With r2SCAN, we obtain for intermetallic Au2PdSn (space group I-4m2, tetragonal) a cell volume per atom of 17.8 Å³/atom.

With PBEsol, we obtain for the copper gallium nitride Cu6Ga2N (space group Fm-3m, cubic) a formation energy of 0.12 eV per atom.

With PBEsol, we obtain for Be2Si2As3P (space group C2, monoclinic) (remark: doubtful) a static relative permittivity of 11.6.

With CAM-B3LYP, we obtain for PbSnSSe (space group R3m, rhombohedral) (at 1 GPa) (remark: doubtful: it relaxed to a cell whose proportions differ from the given one's by over 8%) a cell volume per atom of 28.5 Å³/atom.

With vdW-DF-cx, we obtain for the sodium lanthanum vanadium oxide NaLaVO4 (space group P4/nmm, tetragonal) (remark: not the ground state) a total magnetic moment per atom of 0.11 μB/atom.

With HSE06, we obtain for intermetallic TaRh2Ni (space group P4/mmm, tetragonal) a formation energy of -0.63 eV per atom.

Calculations on CsRbK2OI2 (space group I4mm, tetragonal) with HSE06 yield a cell volume per atom of 39.6 Å³/atom.

Calculations on the titanium niobium molybdenum nitride Ti2NbMoN2 (space group Imm2, orthorhombic) (fixed Ti2VMoN2 cell) with TM yield a calculated energy gap of 0.00 eV.